Within r²SCAN, RuIr5 in Cmmm is found to have a magnetic moment per atom of 0.0 μ_B/atom.